Simulation summary

At the r2SCAN meta-GGA level, an O atom (bonded to 1 In and 2 Ga at 1.87 to 2.26 Å) in non-crystalline In–Ga–Zn oxide with [In]:[Ga]:[Zn] = 2:3:1 (defect-free, quenched sample 3) (remark: such values missed their lab check; a learned potential made the glass; the sign means little, as η is near 1) shows a C_Q(¹⁷O) of -3.13 MHz and a η$_{Q}$ of 0.94.
At the HSE06 on r²SCAN geometries level, an O atom (bonded to 4 In at 2.09 to 2.27 Å) (the lower in coupling of 2 such) in amorphous form of In$_{2}$O$_{3}$ (defect-free, quenched sample 7) (remark: such values missed their lab check; a learned potential made the glass) shows a C_Q(¹⁷O) of -2.05 MHz.
At the HSE06 on r²SCAN geometries level, an O atom (bonded to 2 In, 1 Ga and 1 Zn; 2.87 Å from the defect) at interstitial H (charge +1; as a hydroxyl; nearest metals Ga at 2.3 Å, Ga at 2.6 Å, In at 2.7 Å, Ga at 2.8 Å and In at 3.0 Å) in non-crystalline In–Ga–Zn oxide with [In]:[Ga]:[Zn] = 1:2:1 (remark: such values missed their lab check; a learned potential made the glass) shows a C_Q(¹⁷O) of -3.63 MHz.
According to r2SCAN meta-GGA, an O atom (bonded to 4 In; 2.78 Å from the defect) at an O vacancy (charge 0; the missing O was bonded to 2 In and 2 Zn; nearest metals In at 1.5 Å, Zn at 1.9 Å, Zn at 2.4 Å, In at 2.5 Å and Zn at 2.9 Å) in amorphous oxide of In and Zn in the atomic ratio 1:2 (remark: such values missed their lab check; a learned potential made the glass; includes a lasting rearrangement of the glass) has a C_Q(¹⁷O) of 1.98 MHz and a η$_{Q}$ of 0.59.
At the HSE06 on r²SCAN geometries level, an O atom (bonded to 1 In, 1 Ga and 2 Zn; 3.66 Å from the defect) at an O vacancy holding one H (charge +1; as H on metal; the missing O was bonded to 1 Ga and 3 Zn; nearest metals Zn at 1.9 Å, Zn at 1.9 Å, Ga at 2.4 Å, Zn at 3.0 Å and Ga at 3.4 Å) in non-crystalline In–Ga–Zn oxide with [In]:[Ga]:[Zn] = 1:3:2 (remark: such values missed their lab check; a learned potential made the glass) shows a C_Q(¹⁷O) of 1.39 MHz.
According to HSE06 on r²SCAN geometries, an O atom (bonded to 3 In and 1 Ga; 2.75 Å from the defect) at an O vacancy with one H 3.6 Å away (charge -1; as H on metal; the missing O was bonded to 3 In and 1 Ga; the metals nearest to the vacant site are Ga at 1.3 Å, In at 1.7 Å, In at 2.6 Å, In at 2.6 Å and In at 3.7 Å) in amorphous oxide of In and Ga in the atomic ratio 3:1 (remark: such values missed their lab check; a learned potential made the glass; metals trap two of the electrons, and in HSE06 such forms are almost never as stable as charge +1) has a C_Q(¹⁷O) of 3.51 MHz.
According to LAK on r²SCAN geometries, an O atom (bonded to 3 In; 2.74 Å from the defect) at interstitial H (charge -1; as H on metal; nearest metals Zn at 1.6 Å, Zn at 1.8 Å, Zn at 2.9 Å, In at 2.9 Å and In at 3.1 Å) in amorphous In-Zn oxide (In:Zn = 2:1) (remark: such values missed their lab check; a learned potential made the glass; usually not the lowest form at this charge) has a C_Q(¹⁷O) of -2.59 MHz.
According to LAK on r²SCAN geometries, an O atom (bonded to 3 Ga; to 3 Ga and 1 Zn without the defect; 1.65 Å from the defect) at interstitial H (charge -1; as a hydroxyl; nearest metals Ga at 2.3 Å, Ga at 2.5 Å, Ga at 2.5 Å, Ga at 2.6 Å and Ga at 2.7 Å) in non-crystalline In–Ga–Zn oxide with [In]:[Ga]:[Zn] = 1:4:1 (remark: such values missed their lab check; a learned potential made the glass; it may ionize in a larger cell; metals trap two of the electrons, and in HSE06 such forms are almost never as stable as charge +1) has a C_Q(¹⁷O) of 3.72 MHz.
According to HSE06 on r²SCAN geometries, an O atom (bonded to 1 Ga and 2 Zn; to 1 In, 1 Ga and 2 Zn without the defect; 2.59 Å from the defect) at interstitial H (charge -1; as a hydroxyl; nearest metals In at 2.6 Å, In at 2.6 Å, Zn at 2.8 Å, In at 2.9 Å and Zn at 3.1 Å) in amorphous In-Ga-Zn oxide (In:Ga:Zn = 2:1:2) (remark: such values missed their lab check; a learned potential made the glass; it may ionize in a larger cell; metals trap two of the electrons, and in HSE06 such forms are almost never as stable as charge +1) has a C_Q(¹⁷O) of -3.34 MHz.
According to HSE06 on r²SCAN geometries, an O atom (bonded to 2 In and 1 Ga; to 2 In and 2 Ga without the defect; 3.32 Å from the defect) at an O vacancy (charge +2; the missing O was bonded to 1 In and 2 Ga; nearest metals Ga at 2.1 Å, Ga at 2.2 Å, In at 2.9 Å, In at 3.3 Å and Ga at 3.4 Å) in amorphous oxide of In and Ga in the atomic ratio 1:2 (remark: such values missed their lab check; a learned potential made the glass) has a C_Q(¹⁷O) of 3.31 MHz.
At the HSE06 on r²SCAN geometries level, an O atom (bonded to 1 In and 3 Zn at 1.93 to 2.11 Å) in amorphous oxide of In and Zn in the atomic ratio 1:5 (defect-free, quenched sample 6) (remark: such values missed their lab check; a learned potential made the glass) shows a C_Q(¹⁷O) of 2.38 MHz.
According to HSE06 on r²SCAN geometries, an O atom (bonded to 1 In and 3 Ga; to 1 In and 2 Ga without the defect; 2.96 Å from the defect) at interstitial H (charge -1; as H on metal; nearest metals In at 1.8 Å, In at 2.1 Å, Ga at 2.7 Å, In at 3.2 Å and Ga at 3.4 Å) in amorphous In-Ga oxide (In:Ga = 1:1) (remark: such values missed their lab check; a learned potential made the glass; usually not the lowest form at this charge; includes a lasting rearrangement of the glass) has a C_Q(¹⁷O) of 1.52 MHz.
According to HSE06 on r²SCAN geometries, an O atom (bonded to 4 Zn at 1.94 to 2.30 Å) in amorphous oxide of Ga and Zn in the atomic ratio 1:5 (defect-free, quenched sample 3) (remark: such values missed their lab check; a learned potential made the glass) has a C_Q(¹⁷O) of 2.04 MHz.
According to HSE06 on r²SCAN geometries, an O atom (bonded to 2 Ga and 1 Zn at 1.82 to 2.08 Å) in amorphous oxide of Ga and Zn in the atomic ratio 5:1 (defect-free, quenched sample 7) (remark: such values missed their lab check; a learned potential made the glass) has a C_Q(¹⁷O) of 6.13 MHz.
At the r2SCAN meta-GGA level, an O atom (bonded to 2 In and 2 Zn at 1.90 to 2.42 Å) in non-crystalline In–Ga–Zn oxide with [In]:[Ga]:[Zn] = 3:2:1 (defect-free, quenched sample 7) (remark: such values missed their lab check; a learned potential made the glass; the sign means little, as η is near 1) shows a C_Q(¹⁷O) of -2.42 MHz and a η$_{Q}$ of 0.96.
According to r2SCAN meta-GGA, an O atom (bonded to 3 In and 1 Zn; 2.84 Å from the defect) at interstitial H (charge -1; as H on metal; nearest metals Zn at 1.6 Å, Zn at 1.6 Å, In at 2.9 Å, In at 2.9 Å and In at 3.2 Å) in amorphous oxide of In and Zn in the atomic ratio 1:1 (remark: such values missed their lab check; a learned potential made the glass; usually not the lowest form at this charge; includes a lasting rearrangement of the glass) has a C_Q(¹⁷O) of -3.36 MHz and a η$_{Q}$ of 0.88.
At the r2SCAN meta-GGA level, an O atom (bonded to 4 In at 2.05 to 2.53 Å) in non-crystalline In–Ga–Zn oxide with [In]:[Ga]:[Zn] = 4:1:1 (defect-free, quenched sample 7) (remark: such values missed their lab check; a learned potential made the glass) shows a C_Q(¹⁷O) of -3.13 MHz and a η$_{Q}$ of 0.46.
At the HSE06 on r²SCAN geometries level, an O atom (bonded to 1 In and 2 Ga; 3.06 Å from the defect) at an O vacancy holding two H (charge +2; as one H on metal and a hydroxyl; the missing O was bonded to 3 Ga; nearest metals Ga at 1.8 Å, Ga at 2.1 Å, Ga at 2.1 Å, Ga at 3.1 Å and Ga at 3.6 Å) in amorphous oxide of In and Ga in the atomic ratio 1:5 (remark: such values missed their lab check; a learned potential made the glass) shows a C_Q(¹⁷O) of 5.64 MHz.
According to HSE06 on r²SCAN geometries, an O atom (bonded to 2 In and 2 Zn at 1.92 to 2.23 Å) in amorphous oxide of In and Zn in the atomic ratio 1:3 (defect-free, quenched sample 7) (remark: such values missed their lab check; a learned potential made the glass) has a C_Q(¹⁷O) of -1.65 MHz.
At the HSE06 on r²SCAN geometries level, an O atom (bonded to 3 In at 2.04 to 2.28 Å) in amorphous oxide of In and Zn in the atomic ratio 5:1 (defect-free, quenched sample 6) (remark: such values missed their lab check; a learned potential made the glass) shows a C_Q(¹⁷O) of 5.25 MHz.
According to HSE06 on r²SCAN geometries, an O atom (bonded to 1 In and 3 Zn at 1.96 to 2.22 Å) in amorphous In-Ga-Zn oxide (In:Ga:Zn = 5:1:6) (defect-free, quenched sample 7) (remark: such values missed their lab check; a learned potential made the glass) has a C_Q(¹⁷O) of 2.14 MHz.
At the r2SCAN meta-GGA level, an O atom (bonded to 2 In and 1 Ga; 2.77 Å from the defect) at an O vacancy holding one H (charge +1; as H on metal; the missing O was bonded to 3 In and 1 Zn; nearest metals In at 2.1 Å, In at 2.2 Å, Zn at 2.2 Å, In at 2.4 Å and Ga at 2.9 Å) in amorphous In-Ga-Zn oxide (In:Ga:Zn = 3:1:1) (remark: such values missed their lab check; a learned potential made the glass) shows a C_Q(¹⁷O) of 5.53 MHz and a η$_{Q}$ of 0.49.
At the LAK on r²SCAN geometries level, an O atom (bonded to 3 In and 1 Ga; 2.96 Å from the defect) at an O vacancy holding one H (charge -1; as H on metal; the missing O was bonded to 2 In and 1 Zn; nearest metals In at 1.8 Å, In at 1.9 Å, Zn at 2.2 Å, Ga at 3.3 Å and Zn at 3.5 Å) in amorphous InGaZnO4 (cooled at 3 K/ps) (remark: such values missed their lab check; a learned potential made the glass; it may ionize in a larger cell; metals trap two of the electrons, and in HSE06 such forms are almost never as stable as charge +1) shows a C_Q(¹⁷O) of -1.78 MHz.
At the LAK on r²SCAN geometries level, an O atom (bonded to 1 Ga and 2 Zn; 3.36 Å from the defect) at an O vacancy (charge +2; the missing O was bonded to 3 Zn; nearest metals Zn at 2.1 Å, Zn at 2.7 Å, Zn at 2.7 Å, Ga at 3.2 Å and Zn at 3.3 Å) in amorphous oxide of Ga and Zn in the atomic ratio 1:2 (remark: such values missed their lab check; a learned potential made the glass; includes a lasting rearrangement of the glass) shows a C_Q(¹⁷O) of 5.78 MHz.